UNi2Si2 (I4/mmm) by PBE => density 9.18 g/cm³, energy above competing phases -73 meV/atom, cohesive energy 5.59 eV/atom, states at Fermi level 1.10 per eV per atom
K1 Nb5 O8 (P4/m) by r²SCAN => density 5.86 g/cm³, cohesive energy 6.54 eV/atom, states at Fermi level 0.21 per eV per atom
rock-salt BaO (Fm-3m) by r²SCAN => density 5.98 g/cm³, energy above competing phases -511 meV/atom, cohesive energy 5.20 eV/atom; vs observed: density = 5.992 g/cm³, cohesive energy = 983 kJ/mol, or 5.09 eV per atom (298.15 K, enthalpy of atomisation at 298 K)
BeFeF4 (I-4) by r2SCAN+U => density 2.31 g/cm³, energy above competing phases 138 meV/atom
CsRb2Na3P2 (P3m1) by LAK => density 2.65 g/cm³, energy above competing phases 42 meV/atom
KNa2CrO4 (I-42m) by r2SCAN+U => density 2.83 g/cm³, energy above competing phases 2 meV/atom
B2 C1 Ti2 (P6₃/mmc) by PBE => density 4.66 g/cm³, energy above competing phases 9 meV/atom, cohesive energy 7.15 eV/atom, states at Fermi level 0.11 per eV per atom
Cs4 F6 Sn1 (C2) by r2SCAN+rVV10 => density 4.22 g/cm³, energy above competing phases 110 meV/atom, cohesive energy 3.82 eV/atom
Cu1 Ga2 N4 P1 (I4̄) by r²SCAN => density 5.79 g/cm³, cohesive energy 4.45 eV/atom
F6 Hf1 Zn1 (P3̄1c) by PBE => density 5.08 g/cm³, energy above competing phases 20 meV/atom, cohesive energy 5.02 eV/atom
AgCd2ScTe4 (R3m) by r²SCAN => density 5.72 g/cm³, energy above competing phases 48 meV/atom, cohesive energy 2.97 eV/atom
Ag1 Al1 S4 Si1 (Pc) by r²SCAN => density 3.23 g/cm³, energy above competing phases 17 meV/atom, cohesive energy 4.10 eV/atom